| Compound | Space group | Method | Mean distance from the Sn site to its first shell of neighbours [Å] |
|---|---|---|---|
| Co2NiSn3 | C2/m | PBEsol | 2.899 |